First-principles data

[PET-MAD-S 1.6 (machine-learned potential)] Mo2Re2S5Se3 (Pm, No. 6) (remark: doubtful: it includes the strain energy of another functional's geometry): energy of formation = -0.61 eV per atom
[vdW-DF3-opt1] As4Ga4InN (Cm, No. 8) (remark: doubtful: it includes the strain energy of another functional's geometry): energy of formation = -0.20 eV per atom
[r2SCAN] BiSiTe3 (R-3, No. 148) (remark: doubtful: it includes the strain energy of another functional's geometry): energy of formation = -0.23 eV per atom
[r2SCAN] Ba2BiHgSb (Cmc2_1, No. 36): energy of formation = -0.96 eV per atom
[GAM] Al4Ir5Zn (P4/mmm, No. 123) (remark: doubtful: it includes the strain energy of another functional's geometry): energy of formation = -0.80 eV per atom
[PBEsol] NTi5Zr (Cm, No. 8): energy of formation = -0.58 eV per atom
[PBEsol] YPdAu4 (R3m): energy of formation = -0.54 eV per atom
[PET-MAD-S 1.6+D3(BJ) (machine-learned potential)] In2Te5(II) (C2/c, No. 15), sheet, 1L: energy of formation = -0.22 eV per atom
[MACE-MPA-0 (machine-learned potential)] Ir2O6Sr (P-31m, No. 162): energy of formation = -1.45 eV per atom
[HSE06] Ir2RhTe6 (C2/m, No. 12): energy of formation = -0.50 eV per atom
[HSE06] AlCu2Ti (P6_3/mmc, No. 194) (remark: doubtful: it includes the strain energy of another functional's geometry): energy of formation = -0.23 eV per atom
[LDA] InPu2Rh2 (P4/mbm, No. 127) (remark: doubtful: it includes the strain energy of another functional's geometry): energy of formation = -0.53 eV per atom
[PBEsol] InSe4Sn2 (I-42d, No. 122): energy of formation = -0.40 eV per atom
[SG4] Al6SeTe7 (Pm, No. 6) (remark: doubtful: it includes the strain energy of another functional's geometry): energy of formation = -0.34 eV per atom
[rSCAN] HgSeSn (P3m1, No. 156) (remark: doubtful: it includes the strain energy of another functional's geometry): energy of formation = -0.24 eV per atom
[r2SCAN] Ca4CuNi3Si8 (C2/m): energy of formation = -0.52 eV per atom